Simulation summary

Calculations on a neutral V$_{Al}$ center (next to 8 Al and 4 Ta) in intermetallic Ta$_{3}$Al$_{5}$ (P4/mmm) (32-atom simulation cell, Ta-rich chemical potentials) with optB88-vdW (remark: doubtful: it includes the strain energy of another functional's geometry) yield a formation energy of 0.77 eV.